With PBEsol+D3(BJ), we obtain for Cd3MgSeTe3 (P3m1) an orientationally averaged effective hole mass (harmonic average) of 0.222 m_0.
With r²SCAN+D3(BJ), we obtain for CHCl3 (P63) (at 8 GPa) (remark: doubtful) an orientationally averaged effective hole mass (harmonic average) of 2.510 m_0.
With DFT-PBEsol, we obtain for Ga4SrBaO8 (P1) (using the BaSrAl4O8 cell parameters) an orientationally averaged effective hole mass (harmonic average) of 1.259 m_0.
Calculations on Cs2InBr5 (P4/mmm) with PBEsol+D3(BJ) (remark: doubtful) yield an orientationally averaged effective hole mass (harmonic average) of 1.321 m_0.